Calculated properties

Calculations on Fe2Ga5N7 (Imm2) with r2SCAN meta-GGA yield a maximum magnetic moment on an individual atom of 3.47 μB, a μ<sub>0M</sub> of 0.00 T and an E(lowest non-FM order) − E(FM) of -296 meV per magnetic atom.
Calculations on Ni<sub>2</sub>TiSi<sub>2</sub> (I4/mmm) with r2SCAN meta-GGA (remark: the magnetic order is undecided) yield a maximum magnetic moment on an individual atom of 0.12 μB, a μ<sub>0M</sub> of 0.07 T, a spin polarization ratio at the Fermi energy (absolute value) of 15 % and an E(lowest non-FM order) − E(FM) of 1 meV per magnetic atom.
Calculations on La (P6<sub>3</sub>/mmc) with r2SCAN+rVV10 yield a maximum magnetic moment on an individual atom of 0.18 μB, a μ<sub>0M</sub> of 0.00 T, a spin polarization ratio at the Fermi energy (absolute value) of 0.00 % and an E(lowest non-FM order) − E(FM) of -33 meV per magnetic atom.
Calculations on Th<sub>2</sub>Cu<sub>2</sub>Ce<sub>5</sub>O<sub>16</sub> (Fddd) with r2SCAN+U (remark: the magnetic order is undecided) yield a maximum magnetic moment on an individual atom of 0.61 μB, a μ<sub>0M</sub> of 0.00 T and an E(lowest non-FM order) − E(FM) of 0.0 meV per magnetic atom.
With r2SCAN meta-GGA, we obtain for Al<sub>4</sub>Ce (Imma) a maximum magnetic moment on an individual atom of 0.86 μB, a μ<sub>0M</sub> of 0.00 T, a spin polarization ratio at the Fermi energy (absolute value) of 0.00 % and an E(lowest non-FM order) − E(FM) of -8 meV per magnetic atom.
With r2SCAN meta-GGA, we obtain for G-phase Co<sub>16</sub>Sc<sub>6</sub>Si<sub>7</sub> a maximum magnetic moment on an individual atom of 1.23 μB, a μ<sub>0M</sub> of 0.00 T, a spin polarization ratio at the Fermi energy (absolute value) of 0.00 % and an E(lowest non-FM order) − E(FM) of -17 meV per magnetic atom.
Calculations on FeGa7N8 (P3m1) with r2SCAN meta-GGA yield a maximum magnetic moment on an individual atom of 3.60 μB, a μ<sub>0M</sub> of 0.00 T and an E(lowest non-FM order) − E(FM) of -32.3 meV per magnetic atom.
Calculations on Tc<sub>7</sub>U<sub>4</sub>Ge<sub>6</sub> (Im-3m) with r2SCAN meta-GGA yield a maximum magnetic moment on an individual atom of 1.18 μB, a μ<sub>0M</sub> of 0.11 T, a spin polarization ratio at the Fermi energy (absolute value) of 31 % and an E(lowest non-FM order) − E(FM) of 18 meV per magnetic atom.
With r2SCAN meta-GGA, we obtain for Fe7Si (Pm-3) a maximum magnetic moment on an individual atom of 2.88 μB, a μ<sub>0M</sub> of 2.21 T, a spin polarization ratio at the Fermi energy (absolute value) of 39 % and an E(lowest non-FM order) − E(FM) of 124.9 meV per magnetic atom.
Calculations on InLa<sub>2</sub>O<sub>2</sub> (I4/mmm) with r2SCAN meta-GGA yield a maximum magnetic moment on an individual atom of 0.65 μB, a μ<sub>0M</sub> of 0.00 T and an E(lowest non-FM order) − E(FM) of -32 meV per magnetic atom.
With r2SCAN+U, we obtain for CoBi<sub>2</sub>O<sub>6</sub> (P4<sub>2</sub>/mnm) a maximum magnetic moment on an individual atom of 2.61 μB, a μ<sub>0M</sub> of 0.00 T, a spin polarization ratio at the Fermi energy (absolute value) of 0.00 % and an E(lowest non-FM order) − E(FM) of -8.2 meV per magnetic atom.
Calculations on Mo<sub>2</sub>O<sub>3</sub> (Ia-3) with r2SCAN+U yield a maximum magnetic moment on an individual atom of 1.79 μB and a μ<sub>0M</sub> of 0.00 T.
Calculations on K<sub>2</sub>BaV<sub>2</sub>P<sub>4</sub>O<sub>16</sub> (P-1) with r2SCAN+U (remark: the magnetic order is undecided) yield a maximum magnetic moment on an individual atom of 0.82 μB, a μ<sub>0M</sub> of 0.07 T and an E(lowest non-FM order) − E(FM) of 0.0 meV per magnetic atom.
Calculations on FeTiTaO6 (Fdd2) with r2SCAN+U yield a maximum magnetic moment on an individual atom of 4.00 μB, a μ<sub>0M</sub> of 0.00 T and an E(lowest non-FM order) − E(FM) of -4 meV per magnetic atom.
With r2SCAN+D4, we obtain for Nb5Te2Br8 (C2/m) (remark: the magnetic order is undecided) a maximum magnetic moment on an individual atom of 0.18 μB, a μ<sub>0M</sub> of 0.00 T and an E(lowest non-FM order) − E(FM) of -6.8 meV per magnetic atom.
Calculations on V<sub>12</sub>Ca<sub>3</sub>SbO<sub>32</sub> (Cm) with HSE06 hybrid DFT (remark: the magnetic order is undecided) yield a maximum magnetic moment on an individual atom of 1.47 μB, a μ<sub>0M</sub> of 0.09 T and an E(lowest non-FM order) − E(FM) of 0.0 meV per magnetic atom.
With r2SCAN meta-GGA, we obtain for Ru<sub>3</sub>V (P-3m1) (remark: the magnetic order is undecided) a maximum magnetic moment on an individual atom of 1.03 μB, a μ<sub>0M</sub> of 0.00 T, a spin polarization ratio at the Fermi energy (absolute value) of 0.00 % and an E(lowest non-FM order) − E(FM) of -4 meV per magnetic atom.
Calculations on V<sub>2</sub>PdF<sub>12</sub> (P2<sub>1</sub>) with r2SCAN+U+rVV10 yield a maximum magnetic moment on an individual atom of 1.40 μB, a μ<sub>0M</sub> of 0.00 T and an E(lowest non-FM order) − E(FM) of -3 meV per magnetic atom.
With r2SCAN meta-GGA, we obtain for Al<sub>4</sub>Cu<sub>3</sub>Co (P4/mmm) a maximum magnetic moment on an individual atom of 0.88 μB, a μ<sub>0M</sub> of 0.00 T, a spin polarization ratio at the Fermi energy (absolute value) of 0.00 % and an E(lowest non-FM order) − E(FM) of -6 meV per magnetic atom.
With r2SCAN meta-GGA, we obtain for Lu14RhHfW8O48 (P2) (remark: the magnetic order is undecided) a maximum magnetic moment on an individual atom of 2.09 μB, a μ<sub>0M</sub> of 0.04 T and an E(lowest non-FM order) − E(FM) of -1 meV per magnetic atom.
Calculations on Au<sub>2</sub>CoGe<sub>2</sub> (P-3m1) with r2SCAN meta-GGA (remark: the magnetic order is undecided) yield a maximum magnetic moment on an individual atom of 1.15 μB, a μ<sub>0M</sub> of 0.00 T, a spin polarization ratio at the Fermi energy (absolute value) of 0.00 % and an E(lowest non-FM order) − E(FM) of -4 meV per magnetic atom.
With r2SCAN meta-GGA, we obtain for As24GdGe16LiP8Zn14 (P1) (remark: the magnetic order is undecided) a maximum magnetic moment on an individual atom of 6.99 μB, a μ<sub>0M</sub> of 0.06 T and an E(lowest non-FM order) − E(FM) of 0.0 meV per magnetic atom.
Calculations on Y<sub>3</sub>Sb (P4<sub>2</sub>/n) with r2SCAN meta-GGA (remark: the magnetic order is undecided) yield a maximum magnetic moment on an individual atom of 0.22 μB, a μ<sub>0M</sub> of 0.00 T, a spin polarization ratio at the Fermi energy (absolute value) of 0.00 % and an E(lowest non-FM order) − E(FM) of -1 meV per magnetic atom.
With r2SCAN meta-GGA, we obtain for BiRh<sub>3</sub>Mn<sub>2</sub> (P-3m1) a maximum magnetic moment on an individual atom of 4.07 μB, a μ<sub>0M</sub> of 1.24 T, a spin polarization ratio at the Fermi energy (absolute value) of 86 % and an E(lowest non-FM order) − E(FM) of 75 meV per magnetic atom.